At the HSE06 level, the (001) surface plane of Cu$_{8}$Sn [I4/mmm] (slab thickness = 7.4 Å) shows a computed band gap of 0.0 eV.
At the AM05 level, BaIrPdO$_{6}$ [P312] (remark: doubtful: the moment doesn't fit the electron count, so bands are partly filled on this k-mesh) shows a maximum site-projected spin moment of 1.236 Bohr magnetons.